{"compound": "Li-Sr-Ni compound Li₂Sr₃Ni₇", "space_group": "R3̄m, #166", "system": "spin-unpolarized", "method": "DFT-r2SCAN", "density [g/cm³]": 5.98, "cohesive energy [eV/atom]": 3.35, "states at Fermi level [per eV per atom]": 0.571}
{"compound": "Lu-Ru-Zn compound Lu₂Ru₃Zn₃", "space_group": "R3̄m, #166", "method": "DFT-r2SCAN", "density [g/cm³]": 10.88, "energy above competing phases [meV/atom]": 154, "cohesive energy [eV/atom]": 4.20, "states at Fermi level [per eV per atom]": 0.42}
{"compound": "PdS₆Br₂", "space_group": "P1̄, #2", "method": "rev-vdW-DF2", "density [g/cm³]": 3.59, "energy above competing phases [meV/atom]": 15}
{"compound": "barium bismuth fluoride Ba₂BiF", "space_group": "Cmce, #64", "method": "DFT-r2SCAN", "density [g/cm³]": 5.59, "energy above competing phases [meV/atom]": 109, "cohesive energy [eV/atom]": 4.02}